Calculated properties

crystal & space group & functional & remark & r2SCAN-calculated adsorption energy E_ads for HCOO [eV] \\
\hline
SrAu11In & C2/m & r2SCAN meta-GGA & −1.93 eV on another face & -2.14 \\